First-principles data

HSE06 gives MgSiAsP (I2<sub>1</sub>2<sub>1</sub>2<sub>1</sub>) a calculated E<sub>g</sub> (direct) of 1.85 eV.
HSE06 gives AlTe (P63/mmc) a calculated E<sub>g</sub> (direct) of 2.38 eV and a calculated SOC-corrected band gap of 1.33 eV.
HSE06 gives Zn<sub>2</sub>SnSiP<sub>4</sub> (I-4) a calculated E<sub>g</sub> (direct) of 2.14 eV and a calculated SOC-corrected band gap of 1.91 eV.
HSE06 predicts that Al<sub>5</sub>Sb<sub>3</sub>Te<sub>3</sub> (Cm) has a calculated E<sub>g</sub> (direct) of 1.80 eV.
HSE06 gives Pb<sub>3</sub>Bi<sub>2</sub>Te<sub>6</sub> (R-3m) a calculated E<sub>g</sub> (direct) of 1.00 eV.
In the lab, GaP (F-43m) shows a smallest direct gap of 2.9 eV (sphalerite), a band gap of 2.25 eV (p-type) and a density of 4.136 g/cm³ (zincblende). HSE06 predicts that zinc-blende GaP (F-43m) has a calculated E<sub>g</sub> (direct) of 2.72 eV, a calculated SOC-corrected band gap of 2.24 eV, a density of 4.09 g cm⁻³ and an E<sub>hull</sub> (compound itself excluded from the hull) of -453 meV/atom.
HSEsol predicts that Cu<sub>3</sub>TaTe<sub>2</sub>Se<sub>2</sub> (Cmm2) has a calculated E<sub>g</sub> (direct) of 2.48 eV, a calculated SOC-corrected band gap of 1.78 eV, a density of 6.73 g cm⁻³ and an E<sub>hull</sub> (compound itself excluded from the hull) of 1 meV/atom.
r²SCAN+rVV10 predicts that ordered CdTe<sub>0.5</sub>Se<sub>0.5</sub> (P-4m2) has a calculated E<sub>g</sub> (direct) of 0.90 eV.